First-principles data

Crystal  Case  Functional  Remark  Result
short-circuited Ta(110)/wurtzite ZnO(0001)/Ta(110) capacitor  single domain, 8 cation planes thick, bcc Ta strained to the film's lattice  r2SCAN+rVV10  not checked against measurements; an electrode reconstructed; an interface reacted  out-of-plane strain at the film centre with respect to bulk constrained to the same in-plane lattice 0.4 %
tetragonal (P4mm) PbZr0.5Ti0.5O3(001) sandwiched between short-circuited Ni(001) electrodes  t = 17 cation planes, (Zr,Ti)O2 at both ends, ordered alloy, fcc Ni electrode adopting the film lattice, abrupt interfaces, monodomain  r2SCAN+rVV10  not checked against measurements  out-of-plane strain at the film centre with respect to bulk constrained to the same in-plane lattice -1.1 %; bulk value of the average out-of-plane cation–anion polar shift 0.42 Å
WN(0001)/w-ZnO(0001)/WN(0001) junction in short circuit with N termination of both electrodes  8-cation-plane slab, WN in the NiAs structure epitaxially strained to the slab, atomically abrupt contacts, no domain walls  r2SCAN+rVV10  not checked against measurements; an electrode reconstructed  out-of-plane strain at the film centre with respect to bulk constrained to the same in-plane lattice 0.0 %
Hf(0001)/w-Zn0.67Mg0.33O(0001)/Hf(0001) junction in short circuit  single-domain film 8 cation planes thick, less abundant cation ordered in zigzag chains, hexagonal close-packed hafnium strained to match the film  r2SCAN+rVV10  not checked against measurements; an interface reacted  out-of-plane strain at the film centre with respect to bulk constrained to the same in-plane lattice 0.1 %
a shorted capacitor of tetragonal (P4mm) BaTiO3 (001) between Fe(001) electrodes  16 cation planes thick, ending in TiO2 below and BaO above, bcc Fe strained to fit the film, abrupt single-domain model, polarized away from the top interface  r2SCAN+rVV10  not checked against measurements  out-of-plane strain at the film centre with respect to bulk constrained to the same in-plane lattice -0.3 %; bulk value of the average out-of-plane cation–anion polar shift 0.14 Å
P4mm KNbO3(001) slab between two SrO-terminated SrNbO3(001) electrodes held at the same potential  17 cation planes thick, ending in NbO2, cubic perovskite SrNbO3 strained to fit the film, started as one domain, polarity named as it started  r2SCAN+rVV10  not checked against measurements; the film split into two opposed domains, so its polarization and field are only means  out-of-plane strain at the film centre with respect to bulk constrained to the same in-plane lattice -0.8 %